Within transition-state theory on optB88-vdW//r2SCAN+rVV10, the reaction O-H* + HfCl4 → O-HfCl3* + HCl at a full inhibitor layer of pinacolborane (bound by HBpin + H* → BC6H12O2* + H2; 3.3 per nm²) on amorphous HfO2 with 6.7 OH per nm² (1.19 nm² cell, gas at 10 Pa) (remark: not checked against measurements; from a constrained structure, not a true saddle; one patch of a glass that a learned potential made; the true top may be higher; with estimated vibrations) is found to have a base-10 logarithm of the unimolecular rate constant from the adsorbed state in s⁻¹ at 250 °C of -7.8.